[r²SCAN+rVV10] La,Sc-codoped polar orthorhombic (Pca2_1) HfO2 with La on 6.25% and Sc on 6.25% of the cation sites and compensating vacancies on 3.12% of the O sites, stress-free, one quasi-random Hf28La2Sc2O62 cell, single domain, axis 1 the long one and 3 along the polarization as counted from fluorite (remark: not checked against measurements): elastic constant C44 = 88 GPa, elastic constant C55 = 79 GPa, elastic constant C66 = 111 GPa
[r²SCAN on HSE06 geometries] monoclinic HfO2, Al_Hf center, charge 0, spin 1/2, about C1 symmetry, nucleus: Hf with 7 O at 2.03 to 2.29 Å, 2.29 Å from the atom with the most spin (remark: a lower, rearranged state exists; the isotropic part lacks core polarization): ¹⁷⁷Hf isotropic hyperfine parameter a_iso = -14.9 MHz, axial part (A∥ − A_iso)/2 of the ¹⁷⁷Hf hyperfine tensor = -0.76 MHz
[RPBE] titanium at the Σ5 (210)[001] symmetric tilt grain boundary in fcc iridium, one solute atom per 0.83 nm² (remark: only its sign in r2SCAN was checked against measurements; the fracture surfaces are metastable): change in Griffith work of interfacial separation per solute atom (Rice-Wang, negative if embrittling), solute at the energetically preferred site on either fracture surface = -0.16 eV
[HSE06 on r²SCAN+rVV10 geometries] isolated ZnO(0001) slab of 4 cation planes built from the P6_3mc wurtzite phase, 2×2 cell, with 1 × (O²⁻ added on the positive face and O²⁻ taken off on the negative face) per 36 Å² cell (remark: this method missed its lab check; the k-mesh can miss a band edge): IP (bulk VBM, P⁺ surface) = 7.62 eV, bulk-referenced ionization potential of the negatively polarized surface = 7.57 eV
[r²SCAN on rescaled PBEsol geometries] Co in #225, free-standing 0.4 nm thick (111) film, 2 atomic layers: DOS at E_F = 0.704 states/(eV atom)
[r2SCAN] alpha-quartz SiO2 in P3221, vanadium (V, which isn't a vacancy) on Si's site: number of singly occupied orbitals in the +1 charge state = 0.0, number of singly occupied orbitals in the 0 charge state = 1, number of singly occupied orbitals in the -1 charge state = 2, local magnetic moment on the V atom in charge state 0, within its PAW sphere = 0.94 μB, local magnetic moment on the V atom in charge state -1, within its PAW sphere = 1.81 μB
[LDA] layered hexagonal (held flat) AlN with In on 16.7% of the cation sites, with the dopants filling whole columns along c, stress-free, Al40In8N48 cell (remark: not checked against measurements): energy difference from the wurtzite phase, E − E_wurtzite = 299.1 meV per formula unit
[r²SCAN+rVV10] amorphous Al2O3 surface at a coverage of 7.2 OH per nm², C atom (bonded to H, C and N; 2.2 Å above the adsorbate-free surface's top heavy atom) of intact adsorbed imidazole, coverage 0.90 per nm² (remark: one small patch, and a learned potential made the glass; the surface is metastable, as it has a lower form): r(C-H) = 1.07 Å, carbon–carbon bond length = 1.36 Å, r(C-N) = 1.38 Å
[LDA] wurtzite Zn0.67Mg0.33O doped with Ti (2.08% of cation sites), charge-compensated by cation vacancies (2.08% of cation sites), stress-free, one quasi-random Zn30Mg16TiO48 cell (remark: not checked against measurements): piezoelectric coupling coefficient k_t^2 = 14.1 %
[HSE06 on r²SCAN+rVV10 geometries] polar orthorhombic (Pca21) Hf0.5Zr0.5O2 with Y on 6.25% of the cation sites and compensating vacancies on 1.56% of the O sites, (111) film at -1% biaxial strain, one quasi-random Hf15Zr15Y2O63 cell, lowest unconstrained path found for polarization reversal in 32 formula units (remark: not checked against measurements; its saddle is one of uniform reversal): switching barrier E_b = 39.8 meV per formula unit
[PBE0-D3(BJ)//ωB97X-D3(BJ)] gas-phase dissociative ionization e⁻ + APTES → CH3CH2OSi(O)(OCH2CH3)CH2CH2CH2NH2⁺ (rearranged) + C2H5 + 2 e⁻, parent molecule: (3-aminopropyl)triethoxysilane (remark: not checked against measurements): thermodynamic threshold energy at 0 K = 7.89 eV
[r2SCAN] Hf3P2 in #62, r2SCAN structure, axes b < c < a: ballistic conductance per unit area across the (111) plane = 0.248 ×10¹⁵ S/m²
[r²SCAN+rVV10] SiMe3(NEt2) adsorbed on bare Ru(0001), coverage 0.99 per nm², intact: deformation energy of the surface = 0.10 eV, molecular deformation energy on adsorption = 0.43 eV, E_int between the deformed adsorbate and surface = -1.86 eV, change in nonlocal dispersion energy on adsorption = -0.95 eV
[CCSD(T)//ωB97X-D3(BJ)] the gas-phase dissociative electron attachment e⁻ + MoF2(NH2) → MoF(NH2) + F⁻ (remark: not checked against measurements): thermodynamic threshold energy at 0 K = 2.12 eV
[r2SCAN] amorphous form of InGaZnO4, O atom (bonded to 2 In and 1 Ga; 3.27 Å from the defect) at an O vacancy (charge 0; the missing O was bonded to 1 In, 1 Ga and 2 Zn; nearest metals Ga at 1.5 Å, Zn at 1.7 Å, In at 2.3 Å, Zn at 2.6 Å and Zn at 3.3 Å) (remark: not checked against measurements; a learned potential made the glass; with the core hole its sign may differ): initial-state chemical shift of the O 1s binding energy from its mean in the defect-free film = -0.26 eV, initial-state contribution to the O 1s binding energy shift, referenced to the same atom with no defect present = 0.07 eV
[rev-vdW-DF2] solid Mo(C5H4tBu)2Cl2, molecular crystal, space group P21 (remark: this method missed its lab check on differences between like compounds): zero-point energy contribution to the sublimation enthalpy = -4.2 kJ mol⁻¹
[r²SCAN+rVV10] CF on clean Rh(111), coverage 1.01 per nm², intact: net Bader charge of the adsorbate = -0.31 e, ΔΦ_ads = 0.10 eV, adsorbate spin magnetic moment from Hirshfeld partitioning (absolute value) = 0.00 μB
[r²SCAN with HSE06 band edges] cubic Sc2O3, Ti_Sc center, on the 8a site with 6 O neighbours at a mean 2.12 Å (remark: less sure for a partly filled d or f shell; the host's gap may be too narrow; this method missed its lab check): transition level ε(+/0) measured from the VBM = 3.95 eV, transition level ε(+/0) measured down from the CBM = 1.75 eV, transition level ε(0/-) measured from the VBM = 5.21 eV, transition level ε(0/-) measured down from the CBM = 0.48 eV
[r2SCAN] amorphous oxide with a metal composition of In:Ga:Zn = 1:1:2, 20 non-hydroxyl O atoms (those within 4 Å of the defect) at an O vacancy holding two H (charge +2; as one H on metal and a hydroxyl; the missing O was bonded to 2 In and 2 Zn; nearest metals Zn at 1.8 Å, In at 2.1 Å, In at 2.4 Å, Zn at 3.0 Å and Ga at 3.4 Å) (remark: not checked against measurements; a learned potential made the glass; without the cell's charged background, about 0.2 eV higher per unit of positive charge): initial-state contribution to the mean oxygen 1s binding-energy shift from the same atoms in the absence of the defect = 0.17 eV
[ωB97M(2)//PBE0-D3(BJ)] gas-phase reaction Hf(OtBu)4 + H2O → Hf(OH)(OtBu)3 + tBuOH (remark: not checked against measurements; the saddle lies below the separated products; the reactants first form a complex; the barrier from the reactants' complex may be much higher): enthalpy of activation at 298 K (one step, relative to separated reactants) = -11.7 kJ mol⁻¹
[r²SCAN+rVV10] Cl/Si(001)-(2×1), reaction GeH4(g) + Cl* → H* + GeH3Cl(g) (exchange with a surface group; the two bonds swap partners) at a surface Ge atom next to Si, 2.36 nm² cell: ZPE correction to the activation barrier, relative to the adsorbed state = -0.01 eV, ZPE(TS) − ZPE(separated reactants) = 0.01 eV, zero-point energy correction to the adsorption energy before reaction = 0.02 eV, ΔE_ZPE of the overall reaction, from separated reactants to separated products = 0.03 eV
[PBE0-D3(BJ)//ωB97X-D3(BJ)] gaseous Ga(C5Me5), name: (pentamethylcyclopentadienyl)gallium (remark: not checked against measurements): vertical ionisation energy (VIE) = 7.61 eV
[harmonic transition-state theory on r²SCAN+rVV10//rev-vdW-DF2] the reaction MoO(NH)Cl2* → MoO(NH)Cl* + Cl* on Mo/N-terminated β-Mo2N(001) (remark: the same calculation in rev-vdW-DF2 missed its lab check on barriers; the program warned about an electronic state): lg(k_fwd/s⁻¹) at 200 °C = 9.2, lg(k_fwd/s⁻¹) at 300 °C = 9.9, lg(k_fwd/s⁻¹) at 400 °C = 10.3, log10 k_b (s⁻¹ per site, unit coverages) at 300 °C = 12.5
[r²SCAN+rVV10] amorphous porous organosilicate (SiCOH) with a 2:3 molar ratio of methyl groups to silicon (Si27C18O45H54 structural model), reaction Si-O + H2O → Si-OH + H-O of one molecule with one Si-O bond, at one 1.63 Å bond picked as typical, with the attacked Si bonded to 3 O and 1 C, and the leaving O to 2 Si at an angle of 133° to the bond, before the molecule comes (remark: the glass is a bond-switching model): Bader atomic charge Q of the attacked silicon centre = 3.15 e, Bader effective charge of the departing O atom = -1.64 e